ScInY$_{2}$O$_{6}$ (scandium indium yttrium oxide) (space group R3) was studied in SevenNet-l3i5+D3(BJ) (machine-learned potential), where its elastic constant C44 equals 62.38 GPa, its Poisson's ratio (Hill average) equals 0.319, its longitudinal speed of sound in a polycrystal equals 6.536 km/s, its transverse speed of sound in a polycrystal equals 3.367 km/s and its elastic Debye temperature equals 472.8 K. Ce$_{2}$RuAlO$_{6}$ (cerium ruthenium aluminum oxide) (space group P4/mmm) (at 10 GPa) was studied in PBEsol, where its net moment equals 0.12 μB per atom. Within PBEsol, Ga$_{3}$NPAs (space group P3m1) is found to have a volume of 17.9 Å³ per atom. Within PBE, Ni2In3 (space group P-3m1) is found to have a lattice constant a of 4.438 Å, a lattice constant c of 5.360 Å, a density of 8.388 g/cm³ and a mean distance to the nearest neighbour of 2.658 Å. As measured, it has a = 4.39, c = 5.3 Å (δ', D5_13).